Simulation summary

r²SCAN+rVV10 run on AlGaSb2 [P-4m2, no. 115], Y_Al, alloy with an ordered atomic arrangement finished: Bader charge of the Y atom in charge state 0 = 1.70 e
r²SCAN+rVV10 run on clean AlN(10-10) surface, neutral Y atom on Al's site, slab model with a 1.23 nm² lateral cell finished: Bader charge of the Y atom in the top atomic layer = 2.00 e, Bader charge of the Y atom in the second atomic layer = 1.97 e, net Bader charge of the yttrium atom in the fourth atomic layer = 1.97 e, net Bader charge on the Y atom in the sixth atomic layer = 1.96 e